Calculated properties

At the mTASK level, Sc$_{3}$GaAlN$_{5}$ (I4mm, tetragonal) shows an orientationally averaged effective hole mass (harmonic average) of 0.348 m_0.

According to OFR2, W$_{2}$Nb$_{2}$S$_{4}$TeSe$_{3}$ (Pm, monoclinic) has a theoretical band gap of 0.0 eV.